{"formula": "Cl-covered Co(0001) (4.8 Cl atoms per nm² on the terrace)", "case": "etch step *CoCl + *Cl → CoCl2(g) (the Co is an adatom, and takes Cl from the terrace), 0.84 nm² slab cell", "xc": "transition-state theory on r2SCAN+rVV10", "remark": "not checked against measurements; a lower path may exist; the products lie above the transition state; the saddle may be that of another motion", "log10(k [s⁻¹]) of the activated step at 25 °C": 8.4, "log10(k [s⁻¹]) of the activated step at 250 °C": 10.3, "log10(k [s⁻¹]) of the activated step at 600 °C": 11.2}
{"formula": "gas-phase ligand-exchange reaction SnH3(CH3) + BH3 → SnH4 + BH2CH3", "xc": "transition-state theory with Eckart tunneling on r2SCAN-D4//ωB97X-D3(BJ)", "remark": "not checked against measurements", "log10 rate constant (cm3 molecule-1 s-1, 100 °C, high-P limit)": -17.2, "log10 rate constant (cm3 molecule-1 s-1, 200 °C, high-P limit)": -16.3, "log10 rate constant (cm3 molecule-1 s-1, 300 °C, high-P limit)": -15.7, "log10 rate constant (cm3 molecule-1 s-1, 400 °C, high-P limit)": -15.3}
{"formula": "monoclinic ZrO2", "case": "chlorine–tantalum complex (Cl_O–Ta_Zr), charge 0, spin 1, on the O site with 3 Zr at a mean 2.09 Å, about C1 symmetry, nucleus: Zr with 6 O at 2.03 to 2.26 Å and 1 Cl at 2.61 Å, 3.63 Å from the atom with the most spin", "xc": "HSE", "Voronoi atomic spin population ρ [electrons]": 0.009, "integrated s spin density inside the atomic PAW sphere [electrons]": 0.002, "d-orbital spin population in the atom's PAW sphere [electrons]": 0.006}
{"formula": "C on Si's site near the interface of nitrided SiO2 on 4H-SiC(11-20)", "case": "0.9 Å into the 4H-SiC from interface 1, at a site bonded to 1 C + 2 N + 1 O", "xc": "TASK", "remark": "one site in one model; shallow levels aren't counted", "q (stable for all E_F in the 4H-SiC gap) [e]": 0.00}